Calculated properties

| formula | case | method | remark | energy barrier for the domain wall to step through the defect in the easier direction [eV] | barrier to the wall stepping through the defect in the less favourable direction [eV] | E_a for domain-wall motion past the defect (overall, easy direction) [eV] | overall activation energy for the domain wall to cross the defect, harder direction [eV] |
|---|---|---|---|---|---|---|---|
| Ge in place of Al at the 180° domain wall on (10-10) in wurtzite AlN | the zigzag inversion boundary IDB*, charge +1, one defect per 185 Å² of wall, wall moving held flat | r2SCAN+rVV10 | not checked against measurements; uncorrected for its images' field, which can attract the wall | 6.050 | 6.181 | 6.168 | 6.185 |
| Mg in place of Hf at the 180° domain wall on (010) in polar orthorhombic (Pca21) Hf0.5Zr0.5O2 | with the tetragonal pattern reversed and the polar layers in register, which is locally Pbca, cations ordered in planes that alternate along c, charge -2, defect at (0, 0, 0) of the non-polar parent's cell, one defect per 53 Å² of wall, wall moving with oxygen crossing the cation plane | r2SCAN+rVV10 | not checked against measurements; uncorrected for its images' field, which can attract the wall | 0.854 | 0.911 | 0.880 | 0.911 |